1. Ta3Ga2 (P4/mbm), (211) surface: DFT-r2SCAN E$_{ads}$(H) from r2SCAN -1.33 eV